Relaxed structures from a DFT study of the gas-phase ligand exchange SiBr3CH3 + Al(CH3)3 → SiBr2(CH3)2 + Al(CH3)2Br

They can include metastable forms and fragments. Learned potentials proposed many of the starting structures.

The products' complex (1 Al, 3 Br, 4 C, 12 H and 1 Si atoms, singlet), relaxed in ωB97X-D3(BJ):
21
pbc="F F F"
C -0.859 -1.528 2.524
H 0.012 -1.998 2.043
H -1.742 -2.168 2.38
H -0.668 -1.43 3.604
Si -1.148 0.14 1.802
Br 1.949 -1.381 -0.063
Br -3.014 0.99 2.627
Br -1.631 -0.145 -0.402
Al 0.706 -0.265 -1.662
C 0.207 1.378 1.948
H 0.381 1.586 3.016
H -0.069 2.318 1.449
H 1.133 0.985 1.505
C 0.082 -1.373 -3.133
H -0.302 -2.344 -2.78
H 0.909 -1.587 -3.833
H -0.717 -0.881 -3.714
C 1.121 1.632 -1.798
H 1.245 2.115 -0.816
H 0.337 2.18 -2.348
H 2.067 1.775 -2.349
